{"formula": "NbTi3O8", "sg": "Pmm2", "xc": "MACE-MPA-0 (machine-learned potential)", "atomic volume [Å3/atom]": 18.1}
{"formula": "Mn3Co3GaSn", "sg": "P4mm", "xc": "SevenNet-l3i5 (machine-learned potential)", "atomic volume [Å3/atom]": 12.5}
{"formula": "ZrTi2Nb2N5", "sg": "R3m", "case": "uniaxial strain ∥ [0001]: -2.4%", "xc": "r2SCAN meta-GGA", "E(ε) − E(0) [meV atom⁻¹]": 5.300, "uniaxial tensile stress (negative in compression) [GPa]": -6.476}
{"formula": "HfN", "sg": "P63/mmc", "xc": "DFT (PBE)", "remark": "doubtful", "Fermi velocity averaged over the Fermi surface [10⁵ m/s]": 4.945}
{"formula": "TiVSi2", "sg": "Immm", "case": "+2% uniaxial strain along [001]", "xc": "DFT (PBEsol)", "atomic volume [Å3/atom]": 13.4}
{"formula": "fluorite-type SiO2", "xc": "r2SCAN meta-GGA", "remark": "doubtful: it includes the strain energy of another functional's geometry", "ΔE relative to P3221 [meV atom⁻¹]": 1304}
{"formula": "HgCd2S2Se", "sg": "P3m1", "xc": "PET-OMat-S (machine-learned potential)", "heat of formation [eV per atom]": -0.48}
{"formula": "CuSn3O4", "sg": "P4mm", "xc": "SCAN", "calculated band-gap energy [eV]": 0.00}
{"formula": "GeSnSe4", "case": "2D sheet", "xc": "PW91", "valence band maximum below the vacuum level [eV]": 5.76}
{"formula": "ReMoO6", "sg": "P4/mbm", "xc": "PET-OMat-S (machine-learned potential)", "softest optical mode frequency at q = 0 (negative if unstable) [cm-1]": -119.4}
{"formula": "K2Na4Mn3O6", "sg": "C2/c", "xc": "PBE+U", "heat of formation [eV per atom]": -1.65}
{"formula": "WHfSi2O8", "sg": "Imm2", "case": "+1% equibiaxial strain in (001)", "xc": "PET-OMat-S (machine-learned potential)", "atomic volume [Å3/atom]": 10.4}